Simulation summary

Sn2Se3 [P-3m1] was studied in r²SCAN+rVV10, where its K_0 equals 38 GPa. MgCd3Se2Te2 [#35] was studied in PET-OMAD-S (machine-learned potential), where its K_0 equals 43 GPa. Within MACE-MPA-0 (machine-learned potential), NbCr2C2 [#166] is found to have a K_0 of 241 GPa. Within DFT-PBEsol, K2AgLiTeSe [#24] is found to have a K_0 of 26 GPa. Ru4AlGe3 [Im-3m] was studied in DFT-r2SCAN, where its K_0 equals 236 GPa. Within DFT-PBEsol, Mg2CdZnTe4 [#160] is found to have a K_0 of 40 GPa. Within MACE-MPA-0+D3(BJ) (machine-learned potential), BeZn3O4 [P-4m2] is found to have a K_0 of 146 GPa. BaSr5S2Se4 [#12] was studied in HISS, where its K_0 equals 47 GPa.